| formula | symmetry | system | method | surface energy per unit area [J/m^2] |
|---|---|---|---|---|
| (010) Al<sub>2</sub>AsGaSb<sub>2</sub> surface | Imm2, #44 | 6.4 Å thick film | PET-MAD-S 1.6 (machine-learned potential) | 0.70 |